compound & symmetry & functional & perceptual lightness L* & CIELAB a* (+ red, − green) & CIELAB yellow-blue coordinate b* & CIE 1976 a,b chroma \\
\hline
Bi$_3$ZnTi$_5$ & #193 & DFT (r2SCAN) & 74 & 1 & 6 & 6 \\
AuRh$_2$Sc$_3$ & #123 & DFT (r2SCAN) & 71 & 8 & 18 & 20 \\
SnPd$_5$Ti & #123 & DFT (r2SCAN) & 86 & 0.00 & 4 & 4 \\
Ca$_2$S & #166 & r²SCAN+rVV10 & 62 & 16 & 57 & 59 \\
Ga$_2$Ag$_7$Mg$_3$ & #139 & DFT (r2SCAN) & 89 & -1 & 6 & 6 \\
Zn$_5$Au$_5$La$_2$ & #47 & DFT (r2SCAN) & 85 & -3 & 14 & 14 \\
TbMnSi & P4/nmm & DFT (r2SCAN) & 75 & 1 & 4 & 4 \\
Al$_8$La$_3$Sr & #156 & DFT (r2SCAN) & 83 & -1 & 0.00 & 1 \\
Au$_2$NiLa & #63 & DFT (r2SCAN) & 78 & 0.00 & 7 & 7 \\
PtMo$_2$C & #164 & DFT (r2SCAN) & 80 & 6 & 8 & 10 \\
NiCoFeTa & #47 & DFT (r2SCAN) & 83 & -2 & 2 & 3 \\
Sr2Mg15Zn2 & R-3m & DFT (r2SCAN) & 92 & 0.00 & 0.00 & 0.00 \\
Pt$_2$NiZr & #123 & DFT (r2SCAN) & 81 & 2 & -3 & 4 \\
Ca5Pd4Zn & P4/mmm & DFT (r2SCAN) & 85 & 1 & 12 & 12 \\
HfCoRhSn & F-43m & DFT (r2SCAN) & 78 & -10 & 10 & 14 \\
Ca3PtSi3 & C2/m & DFT (r2SCAN) & 69 & 0.00 & -4 & 4 \\
Ti2Ta2Mo3 & C2/m & DFT (r2SCAN) & 79 & 1 & 2 & 2 \\
Au$_3$CuY$_4$ & #25 & DFT (r2SCAN) & 82 & -4 & 16 & 16 \\
AuCu$_6$Si & #187 & DFT (r2SCAN) & 86 & 1 & 9 & 9 \\
Ga$_3$Zn$_4$AuSr$_2$ & #115 & DFT (r2SCAN) & 84 & -5 & 8 & 9 \\
KNiAs & C2/m & r²SCAN+rVV10 & 68 & -6 & 11 & 13 \\
IrRhBaSi$_2$ & #119 & DFT (r2SCAN) & 71 & 7 & 3 & 8 \\
TaHfCAs & #187 & DFT (r2SCAN) & 76 & 2 & 10 & 10 \\
La3Pt2Ag2Ge4 & Immm & DFT (r2SCAN) & 71 & 3 & -1 & 3 \\